DFT results

With r2SCAN-D4//ωB97X-D3(BJ), we obtain for the gas-phase dissociative electron attachment e⁻ + MeCHO → CH2CHO + H⁻ (parent molecule: acetaldehyde) (remark: not checked against measurements) a thermochemical threshold energy at 0 K of 3.13 eV. Calculations on the gas-phase ion-pair formation e⁻ + RuEt(CO) → Ru(CO)⁻ + C2H5⁺ + e⁻ with B2GP-PLYP-D3(BJ)//ωB97X-D3(BJ) (remark: not checked against measurements; spin-contaminated) yield a thermochemical threshold energy at 0 K of 9.53 eV. Calculations on the dissociative (e,2e) reaction of gas-phase CS yielding C⁺ and atomic S with CCSD(T)//ωB97X-D3(BJ) (remark: not checked against measurements) yield a thermochemical threshold energy at 0 K of 18.45 eV. Calculations on the gas-phase dissociative ionization e⁻ + In(C5Me5)Me → In(C5Me5)⁺ + CH3 + 2 e⁻ with B2GP-PLYP-D3(BJ)//ωB97X-D3(BJ) (remark: not checked against measurements) yield a thermochemical threshold energy at 0 K of 7.07 eV. With ωB97M-V//ωB97X-D3(BJ), we obtain for the gas-phase ion-pair formation e⁻ + InMe(acac) → In(acac)⁺ + CH3⁻ + e⁻ (acac: acetylacetonato) (remark: not checked against measurements) a thermochemical threshold energy at 0 K of 8.52 eV. With ωB97M-V//ωB97X-D3(BJ), we obtain for the gas-phase ion-pair formation e⁻ + CoCl2(OMe2) → CoCl(OMe2)⁺ + Cl⁻ + e⁻ (remark: not checked against measurements) a thermochemical threshold energy at 0 K of 7.40 eV. With B2GP-PLYP-D3(BJ)//ωB97X-D3(BJ), we obtain for the gas-phase dissociative ionization e⁻ + Ru(PhEt)(C4H6) → Ru(C4H6) + PhEt⁺ + 2 e⁻ (PhEt: ethylbenzene, ligand: butadiene) (remark: not checked against measurements) a thermochemical threshold energy at 0 K of 12.23 eV. With r2SCAN-D4//ωB97X-D3(BJ), we obtain for the gas-phase dissociative ionization e⁻ + Zr(NHMe)(OMe)3 → Zr(NHMe)(OMe)2 + OCH3⁺ (rearranged) + 2 e⁻ (remark: not checked against measurements) a thermochemical threshold energy at 0 K of 12.03 eV. Calculations on the gas-phase dissociative ionization e⁻ + c-C4HF7 → C4HF6 (SMILES F[C]1C(F)C(F)(F)C1(F)F) + F⁺ + 2 e⁻ (parent molecule: heptafluorocyclobutane) with ωB97M-V//ωB97X-D3(BJ) yield a thermochemical threshold energy at 0 K of 22.36 eV. Calculations on the gas-phase dissociative electron attachment e⁻ + SiOF → SiF + O⁻ with B2GP-PLYP-D3(BJ)//ωB97X-D3(BJ) (remark: not checked against measurements) yield a thermochemical threshold energy at 0 K of 4.27 eV. Calculations on the gas-phase dissociative electron attachment e⁻ + AlMe2(CH2SiMe3) → AlMe(CH2SiMe3) + CH3⁻ with ωB97M-V//ωB97X-D3(BJ) (remark: not checked against measurements) yield a thermochemical threshold energy at 0 K of 3.60 eV. Calculations on the gas-phase dissociative ionization e⁻ + BMe(AsH3) → B(AsH3) + CH3⁺ + 2 e⁻ with ωB97M-V//ωB97X-D3(BJ) (remark: not checked against measurements; a ground state's spin is unsure) yield a thermochemical threshold energy at 0 K of 13.62 eV. With ωB97M-V//ωB97X-D3(BJ), we obtain for the gas-phase dissociative electron attachment e⁻ + ZnMe(tBu) → ZnMe + tBu⁻ (remark: not checked against measurements) a thermochemical threshold energy at 0 K of 2.69 eV. With ωB97M-V//ωB97X-D3(BJ), we obtain for ion-pair production in the gas phase (e + Ru(CO)3(PF3) → CO⁺ + Ru(CO)2(PF3)⁻ + e) (remark: not checked against measurements) a thermochemical threshold energy at 0 K of 14.00 eV. Calculations on the gas-phase dissociative ionization e⁻ + Mo(NtBu)Cl2 → Mo(NtBu)Cl + Cl⁺ + 2 e⁻ with PBE0-D3(BJ)//ωB97X-D3(BJ) (remark: not checked against measurements) yield a thermochemical threshold energy at 0 K of 17.17 eV. Calculations on the gas-phase dissociative ionization e⁻ + Ir(MeCp)(CO) → Ir(MeCp)⁺ + CO + 2 e⁻ with r2SCAN-D4//ωB97X-D3(BJ) (remark: not checked against measurements; a ground state's spin is unsure) yield a thermochemical threshold energy at 0 K of 9.73 eV. With PBE0-D3(BJ)//ωB97X-D3(BJ), we obtain for the gas-phase dissociative electron attachment e⁻ + Mo(NtBu) → Mo⁻ + NtBu (remark: not checked against measurements; a ground state's spin is unsure) a thermochemical threshold energy at 0 K of 2.62 eV. Calculations on the gas-phase EI fragmentation pathway CHFI2 + e⁻ → CHFI + I⁺ + 2e⁻ with CCSD(T)//ωB97X-D3(BJ) yield a thermochemical threshold energy at 0 K of 12.31 eV. Calculations on the gas-phase dissociative ionization e⁻ + SnHMe3 → SnMe3 + H⁺ + 2 e⁻ with r2SCAN-D4//ωB97X-D3(BJ) (remark: not checked against measurements) yield a thermochemical threshold energy at 0 K of 16.72 eV. With r2SCAN-D4//ωB97X-D3(BJ), we obtain for the gas-phase EI fragmentation pathway HO2 + e⁻ → OH + O⁺ + 2e⁻ (parent molecule: hydroperoxyl radical) (remark: not checked against measurements) a thermochemical threshold energy at 0 K of 16.64 eV. With PBE0-D3(BJ)//ωB97X-D3(BJ), we obtain for the gas-phase ion-pair formation e⁻ + Si(O)MeCl → SiOCl⁻ + CH3⁺ + e⁻ (remark: not checked against measurements) a thermochemical threshold energy at 0 K of 10.55 eV. Calculations on the gas-phase ion-pair formation e⁻ + Rh(EtCp)(cod) → Rh(EtCp)⁻ + cod⁺ + e⁻ (cod: 1,5-cyclooctadiene) with r2SCAN-D4//ωB97X-D3(BJ) (remark: not checked against measurements; the double hybrid and the other functionals disagree) yield a thermochemical threshold energy at 0 K of 11.43 eV. With ωB97M-V//ωB97X-D3(BJ), we obtain for the gas-phase dissociative electron attachment e⁻ + RhCp(C2Me2)(CO) → Rh(C2Me2)(CO)⁻ + Cp (C2Me2: 2-butyne) (remark: not checked against measurements) a thermochemical threshold energy at 0 K of 1.94 eV. With B2GP-PLYP-D3(BJ)//ωB97X-D3(BJ), we obtain for the gas-phase DI channel e⁻ + TiH2F → 2e⁻ + TiHF⁺ + H (remark: not checked against measurements) a thermochemical threshold energy at 0 K of 10.26 eV.